Formula  Symmetry  Case  Functional  Remark  Result
barium strontium magnesium oxide (BaSrMg3O5)  Imm2  -  HSE06 hybrid DFT  doubtful: it includes the strain energy of another functional's geometry  mixing enthalpy with respect to Immm Sr2Mg3O5 and Immm Ba2Mg3O5 10.93 meV/atom
MnP-type NiGe  -  -2% uniaxial deformation along [001]  HSE06 hybrid DFT  -  theoretical E_gap 0.00 eV
PdGaIn4 intermetallic  P4/mmm  -  DFT (PBEsol)  -  formation energy from the elements -0.20 eV atom⁻¹
strontium yttrium scandium telluride (SrYScTe4)  P2/m  -  r2SCAN meta-GGA  -  harmonic mean of the directional hole effective masses 0.360 mₑ; mixing enthalpy with respect to P2/m SrY2Te4 and P2/m SrSc2Te4 3.714 meV/atom
AgInSTe  Cc  -  r2SCAN meta-GGA  -  average electron effective mass 0.09 mₑ
CdGaAlSSe3  P1  (001) in-plane biaxial strain of +2%, no out-of-plane cell relaxation  HSE12  -  theoretical direct band gap 3.124 eV; strain energy 4.921 meV/atom; avg. in-plane stress (+ = tension) 1.495 GPa
RbMgZnBO3Br2  R3  on the lattice of KMgZnBO3Br2  r2SCAN meta-GGA  without LO-TO splitting  highest-frequency Γ mode without LO–TO splitting 1277 cm⁻¹
wurtzite ZnS  -  [1-100], [0001] shear strain component = +4.5%  PET-OMat-S+D3(BJ) (machine-learned potential)  -  strain energy 3.463 meV/atom; shear stress component 1.266 GPa
Ta3Mn  Cmmm  on the lattice of W3Mn  DFT-LDA  -  average DOS within approximately ±0.2 eV of the Fermi level 0.892 states/eV per atom; Fermi-surface average of vF 4.221 10⁵ m/s
hafnium platinum boride (HfPt2B2)  I4/mmm  -  WC  -  average DOS within approximately ±0.2 eV of the Fermi level 0.327 states/eV per atom
platinum palladium selenide (PtPdSe4)  P2_1/c  biaxial ε∥ = +3%, (001) plane  optB88-vdW  -  strain energy 11.37 meV/atom; avg. in-plane stress (+ = tension) 2.198 GPa
ordered Cd0.75Mg0.25S0.75Se0.25  R3m  -  DFT (PBEsol)  -  cell volume per atom 25.0 Å³/atom
ZrAgGa intermetallic  P6_3/mmc  -  r2SCAN meta-GGA  -  average DOS within approximately ±0.4 eV of the Fermi level 0.660 states/eV per atom; maximum phonon frequency at Γ (simulation cell) 224.3 cm⁻¹
ordered CaAs0.5P3.5  P1  -  SOGGA11-X  -  theoretical E_gap 2.66 eV
magnesium zinc oxide (MgZn2O3)  I-4m2  at 8 GPa  r2SCAN meta-GGA  -  average κL at 300 K 33.79 W/m·K; lattice thermal conductivity κ⊥ (normal to c) at 300 K 37.57 W/m·K; mean κ_lat of the monoisotopic crystal at T = 300 K 36.77 W/m·K
GaAl2N2P  Cm  -  PET-OMat-S (machine-learned potential)  -  bulk modulus B 134 GPa
Y6AsPSe4  C2/m  -  r2SCAN meta-GGA  -  cell volume per atom 23.9 Å³/atom
HfPb2 intermetallic  P4/nmm  -  HSE06 hybrid DFT  -  theoretical E_gap 0.00 eV
MgInI2Cl  P4/mmm  -  DFT (PBEsol)  -  cell volume per atom 31.7 Å³/atom
TiNbAu intermetallic  P4/nmm  at 4 GPa  DFT (PBEsol)  without LO-TO splitting  highest-frequency Γ mode without LO–TO splitting 257 cm⁻¹
TaNbMoRh  F-43m  -  mBEEF  -  formation energy from the elements -0.30 eV atom⁻¹
Ta3Fe3Ni3Al2Ga  Imm2  -  MS-PBEl  -  total magnetic moment per atom 0.50 μB per atom
rock salt ZrN  -  [001], [110] shear strain component = +4.5%  r2SCAN meta-GGA  -  average DOS within approximately ±0.2 eV of the Fermi level 0.317 states/eV per atom; Fermi-surface average of vF 10.30 10⁵ m/s; shear stress component 5.337 GPa
Mn2RhIn intermetallic  F-43m  -  PBEsol+DMFT  not the ground state  largest screened d-shell local moment in the paramagnetic phase 3.858 μB; largest instantaneous d-shell magnetic moment 3.968 μB